Relaxed structures from a DFT study of the reaction O-H* + O-La(OH)2* → (O)2La(OH)* + H2O (condensation; following O-H* + LaCp3 → O-La(C5H5)2* + CpH and then O-La(C5H5)2* + H2O → O-La(C5H5)(OH)* + CpH and then O-La(C5H5)(OH)* + H2O → O-La(OH)2* + CpH; the grafted La is bonded to one O and two OH of the surface) on hydroxylated hexagonal La2O3(0001), with 10.0 OH per nm²

They can include metastable forms and reference structures, such as a clean host or a free molecule. Learned potentials proposed many of the starting structures, and made any amorphous part.

A slab (C5H17La37O61), relaxed in r2SCAN+rVV10 with the first 45 atoms held:
120
Lattice="11.7859 0 0 -5.893 10.2069 0 0 0 27.5" pbc="T T F"
O 1.963 1.134 6
O 5.892 1.134 6
O 9.82 1.134 6
O -0.001 4.536 6
O 3.927 4.536 6
O 7.856 4.536 6
O -1.966 7.938 6
O 1.963 7.938 6
O 5.892 7.938 6
La -0.001 2.267 6.603
La 3.928 2.267 6.603
La 7.856 2.267 6.603
La -1.965 5.67 6.603
La 1.963 5.67 6.603
La 5.892 5.67 6.603
La -3.93 9.072 6.603
La -0.001 9.072 6.603
La 3.928 9.072 6.603
O 3.926 0 8.106
O 7.855 0 8.106
O 11.784 0 8.106
O 1.962 3.402 8.106
O 5.891 3.402 8.106
O 9.82 3.402 8.106
O -0.002 6.805 8.106
O 3.926 6.805 8.106
O 7.855 6.805 8.106
La 1.96 1.131 9.585
La 5.888 1.131 9.585
La 9.817 1.131 9.585
La -0.005 4.533 9.585
La 3.924 4.533 9.585
La 7.853 4.533 9.585
La -1.969 7.936 9.585
La 1.96 7.936 9.585
La 5.888 7.936 9.585
O -0.004 2.265 10.241
O 3.924 2.265 10.241
O 7.853 2.265 10.241
O -1.968 5.668 10.241
O 1.96 5.668 10.241
O 5.889 5.668 10.241
O -3.933 9.07 10.241
O -0.004 9.07 10.241
O 3.924 9.07 10.241
O 5.88 1.054 12.004
O 9.887 1.18 12.025
O 5.896 7.922 11.964
O 1.882 1.149 12.051
O 3.971 4.591 12.102
O 7.795 4.565 12.074
O -1.892 7.873 12.103
O -0.018 4.565 12.21
O 1.923 7.911 12.16
La 3.894 2.229 12.665
La 7.856 2.208 12.681
La 5.902 5.766 12.714
La -3.935 9.043 12.709
La -0.015 9.098 12.696
La 3.989 9.118 12.742
La -0.017 2.273 12.778
La -2.06 5.64 12.757
La 2.016 5.627 12.758
O 5.841 2.808 14.181
O 2.358 3.27 14.222
O 6.078 9.884 14.189
O 3.738 0.167 14.286
O 9.186 3.237 14.324
O -3.969 7.055 14.262
O 8.194 0.19 14.399
O 4.025 7.346 14.355
H 5.887 3.673 14.663
O 0.024 8.732 15.104
O 5.835 5.212 15.223
O -1.55 5.823 15.167
O 1.7 5.864 15.17
O -0.125 2.385 15.388
La 1.832 1.146 15.486
La 5.938 7.772 15.732
La 5.746 0.871 15.794
La 3.68 4.57 15.801
La 8.091 4.74 15.766
La 9.577 1.42 15.908
La 2.12 8.044 15.857
La -1.934 7.928 16.038
La 0.068 4.572 16.235
O 3.895 2.281 16.57
O -3.957 9.152 16.575
O 7.315 2.574 16.66
O 4.754 9.645 16.947
O 3.932 6.735 17.194
O 1.787 10.044 17.31
O -1.926 3.603 17.376
O 7.95 6.481 17.356
O 0.016 6.921 17.413
H -4.053 9.55 17.455
H 7.399 2.462 17.612
H 4.25 9.345 17.711
O 2.177 4.125 17.837
O -1.348 10.074 17.807
H 0.455 0.776 18.056
O 1.364 1.103 18.093
H 4.071 6.665 18.142
H 9.558 3.743 18.277
H -3.905 6.773 18.268
H -0.661 9.625 18.313
H 1.678 10.097 18.263
H 2.225 4.925 18.372
H 0.041 7.005 18.37
H 6.042 4.312 18.555
La 3.368 2.019 18.686
H 6.805 1.873 19.446
C 5.607 3.761 19.38
C 6.005 2.486 19.841
H 4.038 5.152 20.133
C 4.55 4.202 20.207
C 5.196 2.142 20.947
C 4.297 3.206 21.175
H 5.275 1.238 21.535
H 3.561 3.26 21.966

A slab (H13La37O62), relaxed in r2SCAN+rVV10 with the first 45 atoms held:
112
Lattice="11.7859 0 0 -5.893 10.2069 0 0 0 27.5" pbc="T T F"
O 1.963 1.134 6
O 5.892 1.134 6
O 9.82 1.134 6
O -0.001 4.536 6
O 3.927 4.536 6
O 7.856 4.536 6
O -1.966 7.938 6
O 1.963 7.938 6
O 5.892 7.938 6
La -0.001 2.267 6.603
La 3.928 2.267 6.603
La 7.856 2.267 6.603
La -1.965 5.67 6.603
La 1.963 5.67 6.603
La 5.892 5.67 6.603
La -3.93 9.072 6.603
La -0.001 9.072 6.603
La 3.928 9.072 6.603
O 3.926 0 8.106
O 7.855 0 8.106
O 11.784 0 8.106
O 1.962 3.402 8.106
O 5.891 3.402 8.106
O 9.82 3.402 8.106
O -0.002 6.805 8.106
O 3.926 6.805 8.106
O 7.855 6.805 8.106
La 1.96 1.131 9.585
La 5.888 1.131 9.585
La 9.817 1.131 9.585
La -0.005 4.533 9.585
La 3.924 4.533 9.585
La 7.853 4.533 9.585
La -1.969 7.936 9.585
La 1.96 7.936 9.585
La 5.888 7.936 9.585
O -0.004 2.265 10.241
O 3.924 2.265 10.241
O 7.853 2.265 10.241
O -1.968 5.668 10.241
O 1.96 5.668 10.241
O 5.889 5.668 10.241
O -3.933 9.07 10.241
O -0.004 9.07 10.241
O 3.924 9.07 10.241
O 1.88 1.146 12.037
O 5.871 1.054 12.017
O 9.896 1.181 12.041
O 5.89 7.919 11.968
O 3.96 4.592 12.111
O 7.801 4.572 12.062
O -1.886 7.864 12.094
O 1.936 7.92 12.139
O -0.022 4.565 12.222
La 3.877 2.23 12.66
La 7.857 2.219 12.68
La 5.902 5.756 12.71
La -3.925 9.042 12.706
La -0.01 9.086 12.678
La 3.994 9.116 12.743
La 0.001 2.275 12.791
La -2.066 5.641 12.775
La 2.01 5.642 12.759
O 5.823 2.866 14.127
O 2.304 3.247 14.196
O -5.682 9.871 14.194
O 3.712 0.11 14.292
O -3.933 7.074 14.271
O 4.021 7.314 14.328
O 8.116 0.273 14.399
O 9.139 3.252 14.368
H 5.916 3.704 14.647
O 0.048 8.695 15.072
O 5.87 5.234 15.227
O -1.537 5.813 15.193
O 1.72 5.858 15.184
La 1.821 1.13 15.518
O -0.143 2.365 15.453
La 5.808 0.86 15.675
La 3.699 4.573 15.745
La 5.936 7.767 15.706
La 8.096 4.757 15.838
La 9.519 1.463 15.95
La 2.126 8.042 15.915
La -1.943 7.961 16.007
La 0.085 4.587 16.253
O 3.938 2.26 16.466
O 7.28 2.589 16.739
O -4.01 9.152 16.674
O 4.507 9.521 16.777
O 3.952 6.682 17.188
O 1.668 10.007 17.337
O -1.87 3.596 17.427
O 8.001 6.501 17.394
O 0.069 6.925 17.392
H -4.144 9.637 17.509
H 6.912 2.649 17.64
H 4.134 9.276 17.631
O -1.271 10.024 17.708
O 2.371 4.124 17.865
H 4.142 6.581 18.125
H -0.453 9.647 18.063
H 7.485 0.265 18.175
O 1.517 1.16 18.16
H -3.879 7.068 18.163
H 0.572 1.263 18.293
H 9.489 3.732 18.277
H 2.384 4.977 18.314
H 0.07 7.089 18.339
La 3.664 2 18.588
O 5.673 2.78 19.3
H 6.327 3.232 19.836

A slab (H13La37O62), relaxed in r2SCAN+rVV10 with the first 45 atoms held:
112
Lattice="11.7859 0 0 -5.893 10.2069 0 0 0 27.5" pbc="T T F"
O 1.963 1.134 6
O 5.892 1.134 6
O 9.82 1.134 6
O -0.001 4.536 6
O 3.927 4.536 6
O 7.856 4.536 6
O -1.966 7.938 6
O 1.963 7.938 6
O 5.892 7.938 6
La -0.001 2.267 6.603
La 3.928 2.267 6.603
La 7.856 2.267 6.603
La -1.965 5.67 6.603
La 1.963 5.67 6.603
La 5.892 5.67 6.603
La -3.93 9.072 6.603
La -0.001 9.072 6.603
La 3.928 9.072 6.603
O 3.926 0 8.106
O 7.855 0 8.106
O 11.784 0 8.106
O 1.962 3.402 8.106
O 5.891 3.402 8.106
O 9.82 3.402 8.106
O -0.002 6.805 8.106
O 3.926 6.805 8.106
O 7.855 6.805 8.106
La 1.96 1.131 9.585
La 5.888 1.131 9.585
La 9.817 1.131 9.585
La -0.005 4.533 9.585
La 3.924 4.533 9.585
La 7.853 4.533 9.585
La -1.969 7.936 9.585
La 1.96 7.936 9.585
La 5.888 7.936 9.585
O -0.004 2.265 10.241
O 3.924 2.265 10.241
O 7.853 2.265 10.241
O -1.968 5.668 10.241
O 1.96 5.668 10.241
O 5.889 5.668 10.241
O -3.933 9.07 10.241
O -0.004 9.07 10.241
O 3.924 9.07 10.241
O 1.879 1.146 12.036
O 5.871 1.054 12.016
O 9.895 1.181 12.042
O 5.89 7.918 11.968
O 3.961 4.591 12.11
O 7.801 4.574 12.064
O -1.886 7.864 12.094
O 1.936 7.92 12.139
O -0.022 4.565 12.22
La 3.876 2.23 12.659
La 7.856 2.219 12.68
La 5.9 5.756 12.709
La -3.925 9.042 12.706
La -0.008 9.086 12.679
La 3.994 9.116 12.743
La 0.001 2.275 12.792
La -2.064 5.641 12.774
La 2.01 5.641 12.76
O 5.822 2.865 14.125
O 2.303 3.248 14.194
O -5.683 9.87 14.195
O 3.709 0.107 14.293
O -3.929 7.081 14.277
O 4.022 7.312 14.326
O 8.116 0.273 14.398
O 9.14 3.253 14.367
H 5.919 3.702 14.645
O 0.048 8.697 15.072
O 5.873 5.235 15.225
O -1.536 5.816 15.192
O 1.721 5.858 15.183
La 1.82 1.131 15.518
O -0.143 2.366 15.453
La 5.808 0.86 15.675
La 3.7 4.574 15.745
La 5.935 7.769 15.707
La 8.098 4.759 15.838
La 9.518 1.464 15.95
La 2.128 8.044 15.916
La -1.947 7.964 16.003
La 0.085 4.59 16.253
O 3.937 2.26 16.463
O 7.279 2.592 16.738
O -4.012 9.155 16.681
O 4.495 9.515 16.768
O 3.951 6.677 17.188
O 1.668 10.01 17.336
O -1.869 3.597 17.427
O 8 6.503 17.396
O 0.065 6.928 17.391
H -4.152 9.642 17.513
H 6.898 2.672 17.633
H 4.138 9.28 17.631
O -1.264 10.034 17.712
O 2.363 4.123 17.862
H 4.142 6.572 18.124
H -0.451 9.644 18.063
H 7.491 0.268 18.174
O 1.515 1.171 18.157
H -3.877 7.069 18.164
H 0.575 1.311 18.296
H 9.492 3.73 18.278
H 2.386 4.975 18.311
H 0.069 7.09 18.339
La 3.665 2.009 18.586
O 5.647 2.867 19.28
H 6.283 3.378 19.782

A slab (H13La37O62), relaxed in r2SCAN+rVV10 with the first 45 atoms held:
112
Lattice="11.7859 0 0 -5.893 10.2069 0 0 0 27.5" pbc="T T F"
O 1.963 1.134 6
O 5.892 1.134 6
O 9.82 1.134 6
O -0.001 4.536 6
O 3.927 4.536 6
O 7.856 4.536 6
O -1.966 7.938 6
O 1.963 7.938 6
O 5.892 7.938 6
La -0.001 2.267 6.603
La 3.928 2.267 6.603
La 7.856 2.267 6.603
La -1.965 5.67 6.603
La 1.963 5.67 6.603
La 5.892 5.67 6.603
La -3.93 9.072 6.603
La -0.001 9.072 6.603
La 3.928 9.072 6.603
O 3.926 0 8.106
O 7.855 0 8.106
O 11.784 0 8.106
O 1.962 3.402 8.106
O 5.891 3.402 8.106
O 9.82 3.402 8.106
O -0.002 6.805 8.106
O 3.926 6.805 8.106
O 7.855 6.805 8.106
La 1.96 1.131 9.585
La 5.888 1.131 9.585
La 9.817 1.131 9.585
La -0.005 4.533 9.585
La 3.924 4.533 9.585
La 7.853 4.533 9.585
La -1.969 7.936 9.585
La 1.96 7.936 9.585
La 5.888 7.936 9.585
O -0.004 2.265 10.241
O 3.924 2.265 10.241
O 7.853 2.265 10.241
O -1.968 5.668 10.241
O 1.96 5.668 10.241
O 5.889 5.668 10.241
O -3.933 9.07 10.241
O -0.004 9.07 10.241
O 3.924 9.07 10.241
O 1.88 1.145 12.037
O 5.871 1.054 12.016
O 9.895 1.181 12.041
O 5.89 7.918 11.967
O 3.96 4.59 12.11
O 7.801 4.574 12.063
O -1.886 7.864 12.094
O 1.936 7.921 12.139
O -0.022 4.566 12.222
La 3.876 2.23 12.659
La 7.856 2.22 12.68
La 5.901 5.755 12.71
La -3.926 9.04 12.706
La -0.009 9.086 12.679
La 3.993 9.116 12.744
La 0.002 2.276 12.789
La -2.065 5.642 12.775
La 2.012 5.643 12.76
O 5.821 2.863 14.126
O 2.302 3.246 14.194
O -5.685 9.868 14.195
O 3.709 0.102 14.296
O -3.935 7.076 14.272
O 4.023 7.309 14.323
O 8.115 0.277 14.397
O 9.138 3.255 14.37
H 5.919 3.699 14.648
O 0.049 8.696 15.072
O 5.872 5.233 15.227
O -1.537 5.82 15.194
O 1.723 5.857 15.184
La 1.818 1.129 15.516
O -0.145 2.365 15.451
La 5.808 0.86 15.675
La 3.701 4.571 15.746
La 5.933 7.766 15.704
La 8.098 4.762 15.839
La 9.517 1.464 15.948
La 2.126 8.041 15.921
La -1.944 7.968 16.009
La 0.085 4.588 16.248
O 3.934 2.256 16.462
O 7.28 2.592 16.738
O -4.015 9.154 16.685
O 4.483 9.507 16.762
O 3.952 6.671 17.192
O 1.656 10.009 17.337
O -1.865 3.594 17.428
O 8.006 6.502 17.4
O 0.073 6.934 17.388
H -4.169 9.643 17.514
H 6.897 2.676 17.631
H 4.145 9.269 17.631
O -1.263 10.031 17.717
O 2.352 4.119 17.858
O 1.506 1.177 18.149
H 4.152 6.558 18.125
H -0.441 9.65 18.058
H 7.5 0.274 18.173
H -3.878 7.076 18.163
H 0.574 1.366 18.284
H 9.494 3.732 18.278
H 2.382 4.97 18.309
H 0.077 7.094 18.336
La 3.662 2.006 18.586
O 5.625 2.914 19.262
H 6.25 3.465 19.736

A slab (H11La37O61), relaxed in r2SCAN+rVV10 with the first 45 atoms held:
109
Lattice="11.7859 0 0 -5.893 10.2069 0 0 0 27.5" pbc="T T F"
O 1.963 1.134 6
O 5.892 1.134 6
O 9.82 1.134 6
O -0.001 4.536 6
O 3.927 4.536 6
O 7.856 4.536 6
O -1.966 7.938 6
O 1.963 7.938 6
O 5.892 7.938 6
La -0.001 2.267 6.603
La 3.928 2.267 6.603
La 7.856 2.267 6.603
La -1.965 5.67 6.603
La 1.963 5.67 6.603
La 5.892 5.67 6.603
La -3.93 9.072 6.603
La -0.001 9.072 6.603
La 3.928 9.072 6.603
O 3.926 0 8.106
O 7.855 0 8.106
O 11.784 0 8.106
O 1.962 3.402 8.106
O 5.891 3.402 8.106
O 9.82 3.402 8.106
O -0.002 6.805 8.106
O 3.926 6.805 8.106
O 7.855 6.805 8.106
La 1.96 1.131 9.585
La 5.888 1.131 9.585
La 9.817 1.131 9.585
La -0.005 4.533 9.585
La 3.924 4.533 9.585
La 7.853 4.533 9.585
La -1.969 7.936 9.585
La 1.96 7.936 9.585
La 5.888 7.936 9.585
O -0.004 2.265 10.241
O 3.924 2.265 10.241
O 7.853 2.265 10.241
O -1.968 5.668 10.241
O 1.96 5.668 10.241
O 5.889 5.668 10.241
O -3.933 9.07 10.241
O -0.004 9.07 10.241
O 3.924 9.07 10.241
O 5.88 1.06 12.022
O 9.909 1.192 12.047
O 7.797 4.56 12.038
O 5.861 7.923 11.974
O 1.878 1.137 12.069
O 3.955 4.578 12.097
O -1.889 7.851 12.085
O 1.949 7.923 12.132
O -0.012 4.579 12.24
La 3.898 2.236 12.654
La 7.859 2.231 12.706
La 5.916 5.743 12.724
La -3.918 8.998 12.71
La -0.02 9.081 12.663
La 3.96 9.123 12.727
La 0.009 2.309 12.758
La -2.091 5.641 12.8
La 2.033 5.642 12.78
O 5.816 2.876 14.122
O 2.338 3.226 14.219
O -4.02 6.964 14.173
O 4.001 7.362 14.347
O -2.213 10.206 14.305
O 8.22 0.299 14.399
O 9.048 3.345 14.429
O -5.545 9.744 14.356
H 5.902 3.693 14.672
O 0.128 8.675 14.996
O 1.745 5.799 15.19
O -1.559 5.876 15.207
O -0.185 2.362 15.344
O 5.824 5.232 15.298
La 1.837 1.176 15.431
La 5.838 0.848 15.736
La 5.859 7.765 15.691
La 3.686 4.485 15.892
La 8.072 4.835 15.89
La 2.125 7.991 15.921
La 9.498 1.482 16.001
La -1.825 8.064 16.028
La 0.053 4.578 16.212
O 3.947 2.202 16.464
O 7.263 2.642 16.772
O 4.737 9.633 16.937
O 3.929 6.68 17.21
O -3.912 7.037 17.182
O 0.124 6.925 17.349
O 1.867 10.04 17.279
O -1.917 3.717 17.438
O -1.271 9.904 17.427
H 0.659 0.088 17.75
O 1.598 0.336 17.724
H 6.914 2.576 17.679
H 4.185 9.405 17.694
O 2.106 3.815 17.777
H -3.988 7.262 18.114
H 1.373 10.167 18.096
H 4.007 6.665 18.167
H 0.102 7.311 18.23
H 9.55 3.624 18.339
La 3.627 1.396 18.499
H 1.969 4.443 18.495
O 5.546 2.285 19.352
H 6.196 2.583 19.989

A slab (H11La37O61), relaxed in r2SCAN+rVV10 with the first 45 atoms held:
109
Lattice="11.7859 0 0 -5.893 10.2069 0 0 0 27.5" pbc="T T F"
O 1.963 1.134 6
O 5.892 1.134 6
O 9.82 1.134 6
O -0.001 4.536 6
O 3.927 4.536 6
O 7.856 4.536 6
O -1.966 7.938 6
O 1.963 7.938 6
O 5.892 7.938 6
La -0.001 2.267 6.603
La 3.928 2.267 6.603
La 7.856 2.267 6.603
La -1.965 5.67 6.603
La 1.963 5.67 6.603
La 5.892 5.67 6.603
La -3.93 9.072 6.603
La -0.001 9.072 6.603
La 3.928 9.072 6.603
O 3.926 0 8.106
O 7.855 0 8.106
O 11.784 0 8.106
O 1.962 3.402 8.106
O 5.891 3.402 8.106
O 9.82 3.402 8.106
O -0.002 6.805 8.106
O 3.926 6.805 8.106
O 7.855 6.805 8.106
La 1.96 1.131 9.585
La 5.888 1.131 9.585
La 9.817 1.131 9.585
La -0.005 4.533 9.585
La 3.924 4.533 9.585
La 7.853 4.533 9.585
La -1.969 7.936 9.585
La 1.96 7.936 9.585
La 5.888 7.936 9.585
O -0.004 2.265 10.241
O 3.924 2.265 10.241
O 7.853 2.265 10.241
O -1.968 5.668 10.241
O 1.96 5.668 10.241
O 5.889 5.668 10.241
O -3.933 9.07 10.241
O -0.004 9.07 10.241
O 3.924 9.07 10.241
O 5.863 1.05 12.027
O 7.789 4.59 12.03
O 5.865 7.916 11.988
O 1.887 1.127 12.055
O 9.897 1.197 12.052
O 3.954 4.587 12.092
O -1.879 7.845 12.104
O 1.956 7.913 12.137
O -0.005 4.584 12.219
La 7.838 2.248 12.684
La 0.018 2.309 12.746
La 3.882 2.251 12.654
La 5.896 5.739 12.721
La -3.916 9.016 12.722
La 0.004 9.069 12.655
La 3.967 9.127 12.731
La -2.068 5.621 12.785
La 2.035 5.625 12.838
O 5.805 2.895 14.095
O 2.296 3.228 14.147
O -3.946 7.061 14.294
O -5.592 9.773 14.322
O 8.118 0.379 14.378
O 8.982 3.389 14.412
O 3.989 7.378 14.357
O -2.242 10.119 14.367
H 5.909 3.706 14.647
O 0.148 8.653 15.018
O -1.527 5.866 15.177
O -0.278 2.381 15.291
O 5.844 5.265 15.26
O 1.8 5.776 15.283
La 1.763 1.25 15.459
La 5.854 0.839 15.66
La 5.848 7.797 15.683
La 8.075 4.875 15.88
La -1.875 8.015 15.863
La 9.443 1.53 15.955
La 3.728 4.456 15.998
La 2.147 7.982 15.997
O 4.012 2.072 16.343
La 0.106 4.539 16.319
O 4.389 9.512 16.699
O 7.206 2.665 16.784
O -3.891 7.14 17.243
O 3.941 6.656 17.266
O 1.68 10.058 17.321
H 6.541 2.983 17.426
O 1.919 3.306 17.397
O -1.964 3.722 17.442
O 0.077 6.954 17.377
H 4.118 9.372 17.612
O 1.773 0.21 17.673
O -1.246 9.919 17.667
H -3.848 9.512 17.859
H -0.452 9.507 18.033
H 7.428 0.349 18.129
H 4.007 6.572 18.221
H -3.915 7.099 18.203
H 9.419 3.566 18.3
O 4.922 3.752 18.349
H 0.05 7.108 18.325
La 3.356 1.914 18.41
H 5.186 4.511 18.873

A slab (H11La37O61), relaxed in r2SCAN+rVV10 with the first 45 atoms held:
109
Lattice="11.7859 0 0 -5.893 10.2069 0 0 0 27.5" pbc="T T F"
O 1.963 1.134 6
O 5.892 1.134 6
O 9.82 1.134 6
O -0.001 4.536 6
O 3.927 4.536 6
O 7.856 4.536 6
O -1.966 7.938 6
O 1.963 7.938 6
O 5.892 7.938 6
La -0.001 2.267 6.603
La 3.928 2.267 6.603
La 7.856 2.267 6.603
La -1.965 5.67 6.603
La 1.963 5.67 6.603
La 5.892 5.67 6.603
La -3.93 9.072 6.603
La -0.001 9.072 6.603
La 3.928 9.072 6.603
O 3.926 0 8.106
O 7.855 0 8.106
O 11.784 0 8.106
O 1.962 3.402 8.106
O 5.891 3.402 8.106
O 9.82 3.402 8.106
O -0.002 6.805 8.106
O 3.926 6.805 8.106
O 7.855 6.805 8.106
La 1.96 1.131 9.585
La 5.888 1.131 9.585
La 9.817 1.131 9.585
La -0.005 4.533 9.585
La 3.924 4.533 9.585
La 7.853 4.533 9.585
La -1.969 7.936 9.585
La 1.96 7.936 9.585
La 5.888 7.936 9.585
O -0.004 2.265 10.241
O 3.924 2.265 10.241
O 7.853 2.265 10.241
O -1.968 5.668 10.241
O 1.96 5.668 10.241
O 5.889 5.668 10.241
O -3.933 9.07 10.241
O -0.004 9.07 10.241
O 3.924 9.07 10.241
O 5.888 1.07 11.991
O 1.864 1.158 12.012
O 5.897 7.922 11.959
O 9.899 1.196 12.053
O 7.783 4.517 12.08
O 3.98 4.562 12.139
O -0.025 4.551 12.169
O -1.855 7.847 12.178
O 1.926 7.941 12.16
La 3.879 2.197 12.701
La 7.856 2.195 12.727
La 2.005 5.639 12.713
La 5.899 5.768 12.727
La -3.927 9.058 12.696
La -0.01 9.135 12.691
La 3.991 9.112 12.731
La 0.025 2.299 12.804
La -2.069 5.593 12.75
O 3.521 0.092 14.236
O 2.287 3.215 14.196
O 5.815 2.609 14.326
O -3.967 7.069 14.257
O 4.085 7.216 14.263
O -5.57 9.786 14.343
O 8.518 0.042 14.485
O 9.038 3.221 14.453
H 5.905 3.488 14.761
O 1.606 5.961 15.042
O -1.546 5.768 15.115
O 0.017 9.037 15.1
O 5.881 5.168 15.25
O -0.137 2.402 15.424
La 1.842 1.16 15.588
La 3.612 4.702 15.691
La 5.871 7.786 15.676
La -1.964 7.971 15.686
La 2.046 8.133 15.801
La 8.099 4.78 15.881
La 9.595 1.451 16.023
La 5.62 0.981 16.241
La 0.128 4.657 16.327
O 3.799 2.45 16.581
O 7.365 2.639 16.858
O 3.909 6.908 17.09
O -3.908 7.019 17.13
O 5.153 9.805 17.08
O -0.034 7.074 17.211
O -2.292 9.827 17.155
O 1.866 10.034 17.359
O -1.878 3.788 17.48
O 2.24 4.418 17.683
H 7.113 2.564 17.791
H 4.694 9.39 17.821
H 3.609 6.583 17.945
H -2.869 9.977 17.914
H 0.622 0.663 18.068
H -3.864 7.211 18.071
H -0.033 7.353 18.13
O 1.446 1.171 18.186
H 1.832 10.107 18.316
H 9.595 3.69 18.382
La 3.102 2.662 18.647
O 5.384 1.779 18.782
H 5.726 1.182 19.452

A slab (H11La37O61), relaxed in r2SCAN+rVV10 with the first 45 atoms held:
109
Lattice="11.7859 0 0 -5.893 10.2069 0 0 0 27.5" pbc="T T F"
O 1.963 1.134 6
O 5.892 1.134 6
O 9.82 1.134 6
O -0.001 4.536 6
O 3.927 4.536 6
O 7.856 4.536 6
O -1.966 7.938 6
O 1.963 7.938 6
O 5.892 7.938 6
La -0.001 2.267 6.603
La 3.928 2.267 6.603
La 7.856 2.267 6.603
La -1.965 5.67 6.603
La 1.963 5.67 6.603
La 5.892 5.67 6.603
La -3.93 9.072 6.603
La -0.001 9.072 6.603
La 3.928 9.072 6.603
O 3.926 0 8.106
O 7.855 0 8.106
O 11.784 0 8.106
O 1.962 3.402 8.106
O 5.891 3.402 8.106
O 9.82 3.402 8.106
O -0.002 6.805 8.106
O 3.926 6.805 8.106
O 7.855 6.805 8.106
La 1.96 1.131 9.585
La 5.888 1.131 9.585
La 9.817 1.131 9.585
La -0.005 4.533 9.585
La 3.924 4.533 9.585
La 7.853 4.533 9.585
La -1.969 7.936 9.585
La 1.96 7.936 9.585
La 5.888 7.936 9.585
O -0.004 2.265 10.241
O 3.924 2.265 10.241
O 7.853 2.265 10.241
O -1.968 5.668 10.241
O 1.96 5.668 10.241
O 5.889 5.668 10.241
O -3.933 9.07 10.241
O -0.004 9.07 10.241
O 3.924 9.07 10.241
O 5.881 1.058 12.02
O 9.906 1.191 12.041
O 7.794 4.556 12.039
O 5.863 7.924 11.968
O 1.88 1.139 12.08
O 3.958 4.572 12.089
O -1.892 7.857 12.086
O 1.946 7.921 12.139
O -0.01 4.584 12.25
La 3.906 2.237 12.654
La 7.858 2.229 12.702
La 0 2.31 12.747
La 5.913 5.747 12.727
La -3.922 8.995 12.711
La -0.02 9.08 12.674
La 3.962 9.12 12.727
La -2.095 5.645 12.796
La 2.043 5.641 12.784
O 5.829 2.861 14.141
O 2.366 3.235 14.24
O 7.74 6.952 14.159
O 3.683 0.018 14.316
O 4.013 7.358 14.341
O 8.234 0.276 14.39
O 9.077 3.341 14.408
O -5.552 9.738 14.359
H 5.889 3.693 14.675
O 0.115 8.673 15.011
O 1.75 5.8 15.187
O -1.579 5.892 15.203
O -0.182 2.345 15.312
O 5.813 5.216 15.305
La 1.845 1.174 15.411
La 5.862 7.757 15.7
La 5.811 0.848 15.769
La 3.679 4.464 15.931
La 8.072 4.828 15.871
La 2.132 7.994 15.909
La 9.519 1.461 15.963
La -1.818 8.06 16.081
La 0.044 4.57 16.167
O 3.967 2.201 16.526
O 7.284 2.624 16.754
O 4.673 9.594 16.925
O 3.914 6.66 17.217
O -3.91 6.983 17.186
O 0.117 6.904 17.35
O 1.842 10.035 17.299
O -1.924 3.697 17.418
O -1.249 9.893 17.479
O 1.555 0.121 17.612
H -5.292 10.145 17.65
H 7.273 2.48 17.707
O 1.985 3.701 17.736
H 4.117 9.401 17.689
H -4.003 7.231 18.111
H 1.27 10.004 18.074
H 3.98 6.679 18.176
H 0.115 7.233 18.253
H -2.115 3.664 18.358
La 3.469 1.311 18.536
H 1.841 4.244 18.519
O 4.779 2.192 20.096
H 5.297 2.5 20.839

A slab (H11La37O61), relaxed in r2SCAN+rVV10 with the first 45 atoms held:
109
Lattice="11.7859 0 0 -5.893 10.2069 0 0 0 27.5" pbc="T T F"
O 1.963 1.134 6
O 5.892 1.134 6
O 9.82 1.134 6
O -0.001 4.536 6
O 3.927 4.536 6
O 7.856 4.536 6
O -1.966 7.938 6
O 1.963 7.938 6
O 5.892 7.938 6
La -0.001 2.267 6.603
La 3.928 2.267 6.603
La 7.856 2.267 6.603
La -1.965 5.67 6.603
La 1.963 5.67 6.603
La 5.892 5.67 6.603
La -3.93 9.072 6.603
La -0.001 9.072 6.603
La 3.928 9.072 6.603
O 3.926 0 8.106
O 7.855 0 8.106
O 11.784 0 8.106
O 1.962 3.402 8.106
O 5.891 3.402 8.106
O 9.82 3.402 8.106
O -0.002 6.805 8.106
O 3.926 6.805 8.106
O 7.855 6.805 8.106
La 1.96 1.131 9.585
La 5.888 1.131 9.585
La 9.817 1.131 9.585
La -0.005 4.533 9.585
La 3.924 4.533 9.585
La 7.853 4.533 9.585
La -1.969 7.936 9.585
La 1.96 7.936 9.585
La 5.888 7.936 9.585
O -0.004 2.265 10.241
O 3.924 2.265 10.241
O 7.853 2.265 10.241
O -1.968 5.668 10.241
O 1.96 5.668 10.241
O 5.889 5.668 10.241
O -3.933 9.07 10.241
O -0.004 9.07 10.241
O 3.924 9.07 10.241
O 9.893 1.192 12.028
O 5.884 7.925 11.977
O 5.874 1.028 12.092
O 1.89 1.191 12.06
O 3.963 4.594 12.065
O 7.804 4.594 12.058
O -1.945 7.867 12.127
O 1.927 7.858 12.115
O 0.032 4.569 12.339
La -0.001 9.007 12.627
La 7.88 2.248 12.65
La 3.899 2.266 12.667
La 5.891 5.763 12.696
La -3.986 9.113 12.747
La 3.95 9.124 12.746
La -0.017 2.24 12.848
La -2.045 5.602 12.79
La 2.081 5.639 12.881
O 5.91 2.971 14.062
O 5.872 9.864 14.214
O 9.257 3.258 14.275
O 3.634 0.142 14.422
O 8.132 0.198 14.369
O -3.985 7.31 14.377
O 3.919 7.414 14.4
O 2.701 3.228 14.453
H 5.854 3.844 14.535
O -0.011 8.545 14.972
O 5.842 5.324 15.13
O -1.735 5.785 15.2
O 1.743 5.795 15.296
La 5.882 0.811 15.356
O 0.037 2.398 15.366
La 5.838 7.894 15.695
La 9.692 1.442 15.804
La -2.11 7.93 15.835
La 2.15 1.404 15.87
La 7.964 4.572 15.914
La 2.06 7.979 15.96
La 3.889 4.48 16.166
La -0.009 4.602 16.25
O 7.488 2.257 16.553
O 4.42 2.048 16.8
O -4.016 9.394 16.897
O 4.111 9.468 16.867
O 7.878 6.635 17.332
O 3.886 6.694 17.304
O -1.937 3.578 17.385
O -0.12 7.064 17.414
O 1.887 3.514 17.478
O 0.64 9.972 17.543
H -4.083 8.874 17.705
H 0.191 9.147 17.786
H 4.055 9.244 17.8
O 5.826 4.392 17.933
H 6.12 5.287 18.131
H 9.378 3.283 18.186
H -3.695 6.449 18.252
H 4.031 6.638 18.252
La 6.301 2.138 18.422
H 2.111 3.294 18.386
H -0.15 6.922 18.366
O 8.12 2.557 19.685
H 8.769 2.714 20.372
